MoTe2, sheet by DFT (PBEsol) → mean in-plane Young's modulus of the sheet 86.67 N/m